DFT results

formula, case, functional, remark, C_Q (e²qQ/h) of ¹¹⁵In [MHz]
reduced-density amorphous InGaZnO4 (ρ = 5.53 g cm⁻³), "In atom (bonded to 6 O; 3.94 Å from the defect) at an O vacancy (charge 0; the missing O was bonded to 4 In; nearest metals In at 2.0 Å, In at 2.1 Å, In at 2.5 Å, In at 2.5 Å and Ga at 3.5 Å)", LAK on r²SCAN geometries, "such values missed their lab check, which had only other elements; a learned potential made the glass", 146